First-principles data

compound; space group; system; method; remark; result
NbP; I41md; free-standing 0.66 nm thick (112) film, 6 atomic planes, different top and bottom terminations (top: Nb), ordered array of 3.4 Cl adatoms per nm² on the upper surface; r²SCAN; magnetic here, unlike the bulk, perhaps spuriously; "relaxed interlayer spacing d_1,2 (layers numbered from the top) 0.210 Å; relaxed interlayer spacing d_2,3 (layers numbered from the top) 1.897 Å; relaxed interlayer spacing d_3,4 (layers numbered from the top) 0.365 Å"
a shorted capacitor of polar (Pca21) HfO2 (001) between Mo(110) electrodes; -; 8 cation planes thick, bcc Mo strained to fit the film, abrupt single-domain model, polarization counted from cubic fluorite, with 1 O added for each outermost cation at its top interface, at the top electrode; LDA on r2SCAN+rVV10 geometries; "the same calculation in r2SCAN+rVV10 missed its lab check; includes any change in the interface's bonding"; Φ_n(P away from electrode) − Φ_n(P toward electrode) 0.34 eV
breaking of the Al-N bond in a cluster model of AlN, Al(NH2)2(NH3)-NHAl(NH2)2(NH3), by HF with H3O⁺ participation in the aqueous phase; -; with 3 extra waters treated explicitly, 1 mol L⁻¹ preassembled etchant, metal first coordinates the incoming group; PBE0-D3(BJ)/SMD//B3LYP-D4; "this method missed its lab check; includes the metal's uptake of water; the metal may hold too few waters; forms with a further bridge, which can be much lower, were left out"; "relative Gibbs energy of the pre-reactive complex (25 °C, separated reactants as zero) -407.0 kJ/mol; free energy of the Al–F bond-forming transition state TS1 relative to the isolated reactants at 25 °C -367.7 kJ/mol; Gibbs free energy of the intermediate (bond intact, new non-water ligand on the metal) relative to the separated reactants at 25 °C -435.2 kJ/mol; Gibbs energy of the Al–N cleavage transition state (TS2) at 25 °C measured from the reactants at infinite separation -364.7 kJ/mol; relative Gibbs energy of the post-reaction complex (25 °C, separated reactants as zero) -458.3 kJ/mol"
bare GaAs(110); -; "C atom (bonded to 3 H and N; one of 4 alike) of intact adsorbed SiMe2(NMe2)2, coverage 0.74 per nm²"; r2SCAN ΔSCF on r2SCAN+rVV10 geometries; not checked against measurements; "change in C 1s binding energy from that of C bonded to one N and 3 H in bis(dimethylamino)dimethylsilane vapour -0.08 eV; C 1s core-level shift in the initial-state approximation, referenced to C bonded to 3 H and N in gaseous Me2Si(NMe2)2 1.14 eV; C 1s ΔE_B, final-state part (ref. C bonded to 3 H and 1 N in SiMe2(NMe2)2 gas) -1.22 eV"
initially bare Si(100), with buckled dimers (p(2×2)), after adsorbing 13.5 N per nm²; -; 1.18 nm² cell; RPBE//r2SCAN+rVV10; "a rebuilt layer, which a real surface needn't reach; r2SCAN+rVV10 missed its lab check on level shifts"; vacuum level offset between the modified and unmodified surfaces (modified minus unmodified), referenced to the bulk-like region of the slab -0.31 eV
the first transition state in the aqueous cleavage of the Zr-N bond of ZrF3-NH2 (a cluster model of the oxidised surface of a nitride of Zr) by HCl; -; "3 further explicit waters, etchant at 1 mol/L, its parts already together, a path on which the metal first binds the new group; at this point: Zr-Cl forms"; ωB97M-V/SMD//B3LYP-D4; -; "Zr(central)–N(leaving) Wiberg index 0.41; central Zr atomic charge (IAO) 1.81 e; partial charge on the leaving nitrogen from intrinsic atomic orbital analysis -0.76 e; forming-bond Zr–Cl Wiberg index 0.22"
intermediate of the gas-phase ligand exchange Ru(acac)2(CO)2 + BH3 → RuH(acac)(CO)2 + BH2OC(CH3)(CHC(CH3)(O)); -; "singlet, with both the old and the new bonds; acac: acetylacetonate"; r2SCAN-D4//ωB97X-D3(BJ); not checked against measurements; relative enthalpy at 298 K (vs. separated reactants) -101.2 kJ/mol
SiMe4 adsorbed on α-cristobalite SiO2(101) with 4.9 F per nm²; -; non-dissociative adsorption, θ = 0.61 nm⁻²; rev-vdW-DF2//r2SCAN+rVV10; not checked against measurements; E_ad (negative values indicate attraction to the surface) -0.30 eV
initially bare GaN(10-10) surface at HBr coverage of 9.1 nm⁻²; -; cell area 0.99 nm²; r2SCAN+rVV10; a rebuilt layer, which a real surface needn't reach; "mean net atomic charge (Bader) of added H with 1 N neighbours 0.41 e; average H–N bond length of added H bonded to 1 N 1.026 Å"
N* on Al-terminated Al3Ti(110) pre-covered with 10.7 N nm⁻²; -; A = 1.4 nm²; rev-vdW-DF2; the surface itself rearranges; "total net Bader charge summed over the adsorbate atoms -2.14 e; Δφ on adsorption 0.04 eV; highest harmonic wavenumber of the adsorbate 605 cm-1"
HfO2-on-GaN heterostructure with (0001) substrate orientation; -; "Hf atom (bonded to 4 O at 2.07 to 2.12 Å and 3 N at 2.42 to 2.61 Å; 2.6 Å from the defect's centre; 0.8 Å into the amorphous HfO2 from the interface at the N face (000-1) of GaN) at an N dangling bond (backed by three Ga) (charge -1; 0.9 Å into the GaN from the interface at the N face (000-1) of GaN) in a stack"; r2SCAN ΔSCF on HSE06 geometries; "atoms' shifts narrowly missed their lab check; one small model of the interface; the frozen core made Hf's shifts 21% too large in test molecules"; core-level shift (CLS) of Hf 4f from its mean binding energy inside the pristine (defect-free) amorphous HfO2 -0.01 eV
hydroxylated wurtzite ZnO(10-10), with 3.0 terminal OH, 3.0 bridging OH and 3.0 H2O per nm²; -; reaction O-H* + MoO2Cl2 → O-MoO2Cl* + HCl (first ligand exchange), 1.34 nm² cell; rev-vdW-DF2//r2SCAN+rVV10; "r2SCAN+rVV10 missed its lab check on barriers; other bonds change too"; "activation energy from the adsorbed state 0.60 eV; barrier height measured from the separated reactants -0.45 eV; reverse barrier (from the adsorbed state) 0.55 eV; overall activation energy (maximum energy increase from any state to any later state, including desorption) 0.71 eV"